Calculated properties

| Formula | Symmetry | Functional | Result |
|---|---|---|---|
| HoY4N5 | I4/mmm | r2SCAN shifted to the HSE06 gap | static index of refraction (electronic only) 2.92; high-frequency dielectric constant ε<sub>∞</sub> 8.50; 589 nm refractive index 3.01; zero-frequency electronic birefringence Δn(0) 0.001; 589 nm birefringence 0.002; E<sub>onset</sub> (direct absorption, α = 1/μm) 1.44 eV |
| B2TeO5 | C2/c | r2SCAN+rVV10 shifted to the HSE06 gap | static index of refraction (electronic only) 1.75; high-frequency dielectric constant ε<sub>∞</sub> 3.08; 589 nm refractive index 1.78; zero-frequency electronic birefringence Δn(0) 0.083; 589 nm birefringence 0.087; Abbe number 38 |
| Cs<sub>2</sub>RbInBi<sub>2</sub> | Ibam | r2SCAN shifted to the HSE06 gap + spin-orbit coupling | static index of refraction (electronic only) 3.21; high-frequency dielectric constant ε<sub>∞</sub> 10.3; 589 nm refractive index 2.95; zero-frequency electronic birefringence Δn(0) 0.378; 589 nm birefringence 0.241; E<sub>onset</sub> (direct absorption, α = 1/μm) 0.49 eV |
| LaI2Cl | Cmcm | r2SCAN+rVV10 shifted to the HSE06 gap | static index of refraction (electronic only) 2.11; high-frequency dielectric constant ε<sub>∞</sub> 4.46; 589 nm refractive index 2.20; zero-frequency electronic birefringence Δn(0) 0.153; 589 nm birefringence 0.185; Abbe number 18 |
| CaCu<sub>3</sub>(P<sub>2</sub>O<sub>7</sub>)<sub>2</sub> | P2<sub>1</sub>/c | r2SCAN shifted to the HSE06 gap | static index of refraction (electronic only) 1.71; high-frequency dielectric constant ε<sub>∞</sub> 2.91; 589 nm refractive index 1.73; zero-frequency electronic birefringence Δn(0) 0.055; 589 nm birefringence 0.061; Abbe number 38 |
| SnGeSi2 | I-42d | r2SCAN shifted to the HSE06 gap | static index of refraction (electronic only) 3.64; high-frequency dielectric constant ε<sub>∞</sub> 13.2; 589 nm refractive index 4.63; zero-frequency electronic birefringence Δn(0) 0.015; 589 nm birefringence 0.013; E<sub>onset</sub> (direct absorption, α = 1/μm) 1.89 eV |
| SbO(PO<sub>4</sub>) | Fddd | r2SCAN shifted to the HSE06 gap | static index of refraction (electronic only) 1.74; high-frequency dielectric constant ε<sub>∞</sub> 3.01; 589 nm refractive index 1.76; zero-frequency electronic birefringence Δn(0) 0.013; 589 nm birefringence 0.013; Abbe number 49 |
| copper(II) tetrachlorogallate (CuGa<sub>2</sub>Cl<sub>8</sub>) | P2<sub>1</sub>/c | r2SCAN+rVV10 shifted to the HSE06 gap | static index of refraction (electronic only) 1.75; high-frequency dielectric constant ε<sub>∞</sub> 3.07; 589 nm refractive index 1.79; zero-frequency electronic birefringence Δn(0) 0.069; 589 nm birefringence 0.088; Abbe number 23 |
| TlSrI3 | Cmcm | r2SCAN+rVV10 shifted to the HSE06 gap | static index of refraction (electronic only) 2.08; high-frequency dielectric constant ε<sub>∞</sub> 4.32; 589 nm refractive index 2.16; zero-frequency electronic birefringence Δn(0) 0.051; 589 nm birefringence 0.059; Abbe number 18 |
| monoclinic Cu2 Na2 S4 U1 | C2/m | r2SCAN shifted to the HSE06 gap | static index of refraction (electronic only) 2.43; high-frequency dielectric constant ε<sub>∞</sub> 5.91; 589 nm refractive index 2.70; zero-frequency electronic birefringence Δn(0) 0.313; 589 nm birefringence 0.663; E<sub>onset</sub> (direct absorption, α = 1/μm) 2.41 eV |
| CeOI2 | R3m | r2SCAN+rVV10 shifted to the HSE06 gap | static index of refraction (electronic only) 3.13; high-frequency dielectric constant ε<sub>∞</sub> 9.83; 589 nm refractive index 2.67; zero-frequency electronic birefringence Δn(0) 0.224; 589 nm birefringence 0.629; E<sub>onset</sub> (direct absorption, α = 1/μm) 0.98 eV |
| NaLi<sub>2</sub>(NH)(NH<sub>2</sub>) | Pm | r2SCAN shifted to the HSE06 gap | static index of refraction (electronic only) 1.71; high-frequency dielectric constant ε<sub>∞</sub> 2.93; 589 nm refractive index 1.77; zero-frequency electronic birefringence Δn(0) 0.047; 589 nm birefringence 0.086; E<sub>onset</sub> (direct absorption, α = 1/μm) 2.84 eV |
| CaSi<sub>7</sub>N<sub>10</sub> | Pc | r2SCAN shifted to the HSE06 gap | static index of refraction (electronic only) 1.93; high-frequency dielectric constant ε<sub>∞</sub> 3.73; 589 nm refractive index 1.96; zero-frequency electronic birefringence Δn(0) 0.018; 589 nm birefringence 0.020; Abbe number 43 |
| half-Heusler TiRhBi | - | r2SCAN shifted to the HSE06 gap | static index of refraction (electronic only) 4.26; high-frequency dielectric constant ε<sub>∞</sub> 18.1; 589 nm refractive index 7.21; E<sub>onset</sub> (direct absorption, α = 1/μm) 2.06 eV; computed absorption onset energy minus bandgap 0.78 eV; E<sub>onset</sub> (direct absorption, α = 10/μm) 2.10 eV |
| SnP<sub>7</sub> | P2<sub>1</sub>/c | r2SCAN shifted to the HSE06 gap | static index of refraction (electronic only) 3.50; high-frequency dielectric constant ε<sub>∞</sub> 12.2; 589 nm refractive index 4.22; zero-frequency electronic birefringence Δn(0) 0.207; 589 nm birefringence 0.378; E<sub>onset</sub> (direct absorption, α = 1/μm) 1.60 eV |
| NaBiIn4S8 | R3m | r2SCAN+rVV10 shifted to the HSE06 gap | static index of refraction (electronic only) 2.60; high-frequency dielectric constant ε<sub>∞</sub> 6.74; 589 nm refractive index 2.90; zero-frequency electronic birefringence Δn(0) 0.058; 589 nm birefringence 0.130; E<sub>onset</sub> (direct absorption, α = 1/μm) 1.92 eV |